First-principles data

transition-state theory on rev-vdW-DF2//r2SCAN+rVV10 (no better than guessing on published processes) gives the initial uptake of HfCl4 after the inhibitor N,N-dimethylaniline (100 Pa; a layer with a one-molecule gap in each cell wherever it stays) on clean W(110) vs. amorphous SiO2 with 4.1 OH/nm² (precursor gas at 10 Pa) (remark: this method missed its lab check on sticking probabilities; first steps on ideal surfaces, not a film's selectivity; one patch of a glass that a learned potential made; the slab has a lower form; this approach missed its lab check on selectivity; uptake on W(110) may be too high) a log10 of the uptake rate on W(110) over that on SiO2 (150 °C) of 0.1, a log10 of the uptake rate on W(110) over that on SiO2 (250 °C) of 0.4 and a log10 of the uptake rate on W(110) over that on SiO2 (350 °C) of 1.0.
scalar-relativistic MP2 gives a two-atom system of uncharged Be and Ba in free space (lowest potential curve found, separated-atom asymptote set to zero) (remark: not checked against measurements) an interaction energy (0.125 Å apart) of 10150.4 eV, an interaction energy (0.15 Å apart) of 7412.6 eV, an interaction energy (0.2 Å apart) of 4338.4 eV, an interaction energy (0.25 Å apart) of 2712.6 eV, an interaction energy (0.3 Å apart) of 1794.1 eV and an interaction energy (0.35 Å apart) of 1251.7 eV.